Experiment gives bulk Si (diamond structure, Fd-3m) a band gap of 1.1 eV (0 K).
Task: estimate the HSE06 result for the (001) surface plane of silicon (Si) (5.4 Å film, hydrogen-capped).
Answer: calculated VBM–CBM gap 2.77 eV

Q: What does PBEsol give for Al3 In1 N8 Sb1 Y3 [Pm]?
A: The calculated VBM–CBM gap is 1.39 eV.

Experiment gives AlN (wurtzite, P63mc) an electron affinity of 1.9 eV (298 K).
Task: estimate the r2SCAN result for the (110) surface of AlN [F-43m] (9.3 Å film).
Answer: E_vac − E_CBM 2.69 eV

Q: What does PBEsol give for Ge3 Si1 [P3m1]?
A: The lattice parameter a is 3.951 Å and the c is 19.52 Å.

Q: What does r2SCAN give for a neutral Cu-on-Na antisite (13-fold site) in Na2Cu4S3 [C2/m] (36-atom cell, from the pure elements)?
A: The E_form is 2.40 eV.

Task: estimate the PBEsol result for the (11-20) surface plane of anti-CdI2-type CTa₂ (4.6 Å film).
Answer: DOS near EF (about ±0.2 eV) 0.763 states/eV per atom

Task: estimate the HSE06@PBE result for the (010) surface of ZrHfO4 [P21/m] (6.9 Å film).
Answer: calculated VBM–CBM gap 6.29 eV

In the lab, WSi2 (I4/mmm) shows a = 3.212, c = 7.88 Å (tetragonal) and a density of 9.88 g/cm³ (tetragonal MoSi2 type).
Task: estimate the PBEsol result for tetragonal tungsten disilicide [I4/mmm].
Answer: lattice parameter a 3.204 Å, c 7.820 Å, mass per unit volume 9.930 g/cc, average nearest-neighbor distance ⟨dNN⟩ 2.597 Å and shortest interatomic contact 2.590 Å